Computed values

DFT-LDA gives paraelectric LiNbO3 (remark: doubtful: it includes the strain energy of another functional's geometry) a formation energy of -2.9 eV per atom. Experimentally, LiNbO3 (hexagonal, R3c) has a formation enthalpy of -1365.2 kJ/mol, or -2.8299 eV/atom (298 K). DFT-LDA predicts that ScInN2 (space group P3m1) has a formation energy of -1.1 eV per atom. DFT-LDA predicts that YSc2GaN4 (space group I4/mmm) (remark: doubtful: it includes the strain energy of another functional's geometry) has a formation energy of -1.7 eV per atom. MACE-MPA-0 (machine-learned potential) predicts that Zn4GeSiO8 (space group I-4) has a formation energy of -1.9 eV per atom. DFT-LDA gives LiPt2Sn (space group Fm-3m) a formation energy of -0.5 eV per atom. PET-OMat-S (machine-learned potential) gives Al3AsSb2 (space group Cm) a formation energy of -0.2 eV per atom. DFT (r2SCAN) gives Ru2CoPtSi8 (space group R-3m) (remark: doubtful: it includes the strain energy of another functional's geometry) a formation energy of -0.3 eV per atom. RPBE gives SrPbTi2O6 (space group Cmcm) (remark: doubtful: it includes the strain energy of another functional's geometry) a formation energy of -2.5 eV per atom.